Calculated properties

tetragonal Zr12HfMg3 [#123], neutral interstitial Hf, 32-atom cell, chemical potentials of the pure elements by HSE06 hybrid DFT (remark: doubtful: it includes the strain energy of another functional's geometry) -> formation energy 4.1 eV
Mo3S5Te, neutral Mo-site vacancy (next to 5 S and 1 Te) in a sheet, calculated in a cell of 27 atoms by DFT (PBEsol) (remark: doubtful) -> work function Φ 5.0 eV
tetragonal ordered Ba0.5Sr1.5Zn [#99], (110) surface, d_slab = 8.3 Å by HISS (remark: doubtful: it includes the strain energy of another functional's geometry) -> surface energy σ 0.4 J m-2
orthorhombic TiUCsTe5 [#51] by r2SCAN meta-GGA -> volume per atom 35 Å³/atom
triclinic NbTa2Hf3C6 [#2], neutral Nb antisite on the Hf site (site 1 of 2), 24-atom cell, chemical potentials of the pure elements by MS-B86bl (remark: doubtful: it includes the strain energy of another functional's geometry) -> formation energy 1.0 eV
hexagonal Al3CuZr3Si2 [#189], (10-10) surface, d_slab = 17.4 Å by HSE06 hybrid DFT -> density of states N(E) averaged over approximately EF ± 0.2 eV 0.372 states/eV per atom
tetragonal Rh3MnMg2 [#123], Zn-for-Mg substitution, 1-in-8 replacement by PBEsol+DMFT -> maximum long-time d-shell magnetic moment in the paramagnetic phase 3.749 Bohr magnetons, largest unscreened (instantaneous) d-shell local moment 3.888 Bohr magnetons
tetragonal LuFr3F6 [#87], neutral Fr-site vacancy (8-fold site), calculated in a cell of 30 atoms by r²SCAN+D3(BJ) -> total spin moment ms of the cell 1 Bohr magnetons, maximum site-projected spin moment 0.153 Bohr magnetons
trigonal HgPo [#152], (10-10) surface, d_slab = 5.3 Å by HSE06 hybrid DFT -> calculated Eg^dir 1.018 eV
tetragonal In4Ag [#87], (001) surface, d_slab = 9.8 Å by LDA (VWN) (remark: doubtful: the cells may differ in a second way, such as a distortion that only some of them made, so their differences needn't come from the stated change) -> density of states N(E) averaged over approximately EF ± 0.2 eV 0.401 states/eV per atom
tetragonal PbFI [#129], two-dimensional crystal, 1 layer thick by rev-vdW-DF2 -> electron affinity χ 4.4 eV
triclinic CdLiAgSiSe2S2 [#1] by PET-OMAD-S+D3(BJ) (machine-learned potential) -> volume per atom 21 Å³/atom
tetragonal Ni2CoV2Si4 [#107], (100) surface, d_slab = 5.7 Å by HSE06 hybrid DFT (remark: doubtful: it includes the strain energy of another functional's geometry) -> surface energy σ 1.8 J m-2
orthorhombic InAuCa [#62], (100) surface, d_slab = 10.9 Å by HSE12 (remark: doubtful: it includes the strain energy of another functional's geometry) -> surface energy σ 0.9 J m-2
cubic AlRuNbMg [#216] by HSE06 hybrid DFT -> calculated Eg^dir 1.674 eV
monoclinic AlNaP2Se6 [#5], two-dimensional crystal, layer count 3 by HSE06+D3 -> calculated Eg^dir 3.102 eV